Calculated properties

We ran r2SCAN+rVV10 with HSE06 band edges on a substitutional Mo impurity at the vanadium site (Mo_V) in ScVTe2O8 (P2_1/c, monoclinic) and found that its no. of unpaired e⁻ (charge +1) is 0.00, its no. of unpaired e⁻ (charge 0) is 1 and its no. of unpaired e⁻ (charge -1) is 0.00.
We ran r2SCAN with HSE06 band edges on a substitutional F impurity at the Te site (F_Te) in Li8N2Te (I4_1md, tetragonal) and found that its no. of unpaired e⁻ (charge +1) is 0.00, its no. of unpaired e⁻ (charge 0) is 1 and its no. of unpaired e⁻ (charge -1) is 0.00.
When a Si vacancy (V_Si) in ordered MgSn0.5Si0.5P2 (I-4, tetragonal) is calculated with r2SCAN with HSE06 band edges, the no. of unpaired e⁻ (charge +2) is 0.00, the no. of unpaired e⁻ (charge +1) is 1, the no. of unpaired e⁻ (charge 0) is 0.00 and the no. of unpaired e⁻ (charge -2) is 0.00.
When a substitutional Br impurity at the Te site (Br_Te) in GeNb2Te4 (P2_1/c, monoclinic) (Wyckoff position 4e at (0.37, 0.74, 0.12)) is calculated with r2SCAN+rVV10 with HSE06 band edges, the no. of unpaired e⁻ (charge +1) is 0.00 and the no. of unpaired e⁻ (charge 0) is 1.